DFT results

SSeTa (R3m), R3m-ordered, unlike-pair fraction 15% by rev-vdW-DF2 → heat of formation -0.99 eV per atom
Al4S2SiSn (I-4) by PBEsol+D3(BJ) (remark: doubtful: it includes the strain energy of another functional's geometry) → heat of formation -0.29 eV per atom
PdPtTi10 (C2/m) by PET-OMAD-S (machine-learned potential) → heat of formation -0.29 eV per atom
CaSe4Sr (Imma) by GGA-PBEsol → heat of formation -1.27 eV per atom
Au8F6S (R-3) by GGA-PBEsol → heat of formation -0.37 eV per atom
Cu2Mg3Zn (Cmmm) by PET-OMAD-S (machine-learned potential) → heat of formation -0.07 eV per atom
C5H5NTe3 (P-1) by PET-OMat-S+D3(BJ) (machine-learned potential) → heat of formation 0.27 eV per atom
InSbSe2 (R3m) by LDA → heat of formation -0.29 eV per atom
SSeSnZn (Pmmn) by HSE06 (remark: doubtful: it includes the strain energy of another functional's geometry) → heat of formation -0.43 eV per atom
In4P4SeZn (R3m) by SevenNet-0 (machine-learned potential) → heat of formation -0.31 eV per atom
Ta2NbMo3 (R-3m) by r2SCAN+rVV10 → heat of formation 0.03 eV per atom
CuHfPd (I4mm) by LDA (remark: doubtful: it includes the strain energy of another functional's geometry) → heat of formation -0.54 eV per atom
Ba3O5Sn (P-43m) by r²SCAN → heat of formation -2.53 eV per atom
CdO3Pb2 (I4/mmm) by HSE06 → heat of formation -0.96 eV per atom
RuSc6Te2 (P-62m) by MACE-MPA-0 (machine-learned potential) → heat of formation -0.74 eV per atom
PbTiGeO5 (C2/c) by MS2 (remark: doubtful: it includes the strain energy of another functional's geometry) → heat of formation -2.20 eV per atom